{"compound": "elemental silicon (Si)", "space_group": "Fd-3m", "system": "recoil event initiated on the silicon sublattice, single 11.9 eV recoil along [0.69 1 -0.38] in a 144-atom cell at 0 K, 4-fold Si coordination, launched 54° from the vector to a bonded neighbour, initial line of flight passing 1.2 Å from the Si atom 4.3 Å ahead", "method": "r2SCAN molecular dynamics", "kinetic energy of the primary knock-on atom at 3.75 fs [eV]": 11.27, "kinetic energy of the primary knock-on atom at 5.03 fs [eV]": 10.85, "kinetic energy of the primary knock-on atom at 7.67 fs [eV]": 9.87, "kinetic energy of the primary knock-on atom at 11.87 fs [eV]": 8.47, "kinetic energy of the primary knock-on atom at 16.39 fs [eV]": 7.51, "kinetic energy of the primary knock-on atom at 24.54 fs [eV]": 5.98}
{"compound": "Al2O3", "system": "recoiling Al atom, corundum structure, bonded to 6 O, 190-atom cell at 0 K, kicked along [1 -0.12 -0.88 -0.05], 38° from pointing at a bonded neighbour, on a line that passes 0.8 Å from the Al atom 2.7 Å ahead, one trajectory after a recoil of 81 eV", "method": "r2SCAN molecular dynamics", "kinetic energy of the primary knock-on atom at 407.78 fs [eV]": 0.02}
{"compound": "trisilicon tetranitride (Si3N4)", "system": "recoil event initiated on the nitrogen sublattice, β-phase Si3N4, 56.3 eV primary knock-on atom from a site off the C3 axes, 3-fold coordinated by Si, 182-atom simulation cell at 0 K, launched in the [-0.03 -0.1 0.13 1] direction, 60° from head-on with a bonded neighbour, aimed to miss the Si atom 3.4 Å ahead by 0.3 Å, one run", "method": "r2SCAN molecular dynamics", "kinetic energy of the primary knock-on atom at 26.09 fs [eV]": 5.73, "kinetic energy of the primary knock-on atom at 38.86 fs [eV]": 4.70, "kinetic energy of the primary knock-on atom at 58.11 fs [eV]": 1.47, "kinetic energy of the primary knock-on atom at 88.94 fs [eV]": 0.38, "kinetic energy of the primary knock-on atom at 130.76 fs [eV]": 0.10, "kinetic energy of the primary knock-on atom at 195.1 fs [eV]": 0.11}
{"compound": "SiGe", "space_group": "F-43m", "system": "recoil event initiated on the silicon sublattice, single 20.6 eV recoil along [-1 -0.72 0.65] in a 144-atom cell at 0 K, 4-fold Ge coordination, launched 11° from the vector to a bonded neighbour, initial line of flight passing 0.5 Å from the Ge atom 2.4 Å ahead", "method": "r2SCAN molecular dynamics", "kinetic energy of the primary knock-on atom at 413.69 fs [eV]": 0.75, "kinetic energy of the primary knock-on atom at 621.56 fs [eV]": 0.05}